Computed values

Calculations on VP2O7 [P-1] with r2SCAN yield a formation energy of -2.43 eV atom⁻¹.
Calculations on CsSc2OsS2 [P-3m1] with r2SCAN yield a calculated density of 5.84 g cm⁻³, a crystal binding energy relative to isolated atoms of 4.85 eV atom⁻¹ and a N(E_F) of 0.138 per eV per atom.
With r2SCAN, we obtain for WNiP2 [P6_3/mmc] a V/N of 13.4 Å³/atom.
With HSE06, we obtain for Mg4InSbTe4 [C222_1] a computed direct band gap of 1.95 eV and a calculated density of 4.10 g cm⁻³.
Calculations on NaHf2N3 [P-3m1] with HSE06 yield a computed band-gap energy of 2.95 eV.
Calculations on NiZn3 [Cm] with r2SCAN yield a formation energy of -0.20 eV atom⁻¹.
Calculations on SrLaInSeS3 [Pnma] with r2SCAN+rVV10 yield a formation energy of -1.87 eV atom⁻¹.
Calculations on InClF2 [P-1] with r2SCAN+rVV10 yield a shear modulus of 11 GPa and a Young modulus of 27 GPa.
Calculations on NiAs-type PtSb [P63/mmc] with r2SCAN yield a calculated density of 12.59 g cm⁻³, an E_compound − E_competing phases of 12 meV atom⁻¹, a crystal binding energy relative to isolated atoms of 4.54 eV atom⁻¹ and a N(E_F) of 0.45 per eV per atom.
Calculations on the Sc2Ti3B2C4(11-23) surface [P6_3/mmc] with r2SCAN yield a surface energy of 2.90 J/m^2.
Calculations on RhZn [Pm-3m] with r2SCAN yield a B_0 of 196 GPa.
Calculations on the GaAl7O12(3-2-12) surface [R-3] with r2SCAN yield a surface energy of 1.92 J/m^2.
Calculations on SrCa2N2 [Pbcn] with r2SCAN+U yield a computed band-gap energy of 1.62 eV.
With r2SCAN+rVV10, we obtain for the (010) surface plane of P2Se3 (diphosphorus triselenide) [P2_1/c] a surface energy of 0.16 J/m^2.
With DD-RSH-CAM with spin-orbit coupling, we obtain for Cu2Ta4O11 [C2/c] a computed band-gap energy of 3.40 eV.
Calculations on GeIr4Te7 [R3] with r2SCAN yield a magnetic moment of 0.00 μB/atom.